With rev-vdW-DF2, we obtain for RuO(acac)(ad) → Ru(acac)(ad) + O(ad) on ruthenium (10-11) (acac: acetylacetonate) (remark: this method puts whole depositions too far uphill; close to its periodic image, so may depend on the cell's size) a ΔE_r (each adsorbed species calculated separately) of -0.20 eV.
Calculations on the H-transfer step from adsorbed CH3CHC(O)CHCHCCH to the Mo(110) surface, CH3CHC(O)CHCHCCH* → CH2CHC(O)CHCHCCH* + H* with RPBE//rev-vdW-DF2 (remark: not checked against measurements) yield a ΔE_r (each adsorbed species calculated separately) of -0.38 eV.